{"compound": "Cl⁻ + HfH3 dissociation channel of isolated HfH3Cl⁻", "method": "ωB97M-V//ωB97X-D3(BJ)", "remark": "not checked against measurements", "dissociation energy (T = 0 K) [eV]": 2.73}
{"compound": "gas-phase dissociation AlCl(OSiMe3)⁻ → AlCl⁻ + OSiMe3", "method": "ωB97M-V//ωB97X-D3(BJ)", "remark": "not checked against measurements", "dissociation energy (T = 0 K) [eV]": 5.63}
{"compound": "zinc-blende indium(III) arsenide", "space_group": "F-43m, cubic", "system": "Ag-on-In substitution (AgIn)", "method": "r2SCAN+rVV10", "silver Bader net charge at a total defect charge of -1 [e]": 0.10}
{"compound": "amorphous In-Ga-Zn-O (In:Ga:Zn = 1:1:4)", "system": "Zn atom (bonded to 5 O at 2.00 to 2.41 Å), defect-free, melt-quenched sample 3", "method": "r²SCAN", "remark": "such values missed their lab check; a learned potential made the glass", "⁶⁷Zn quadrupolar coupling constant C_Q [MHz]": 17.7, "η (EFG)": 0.42}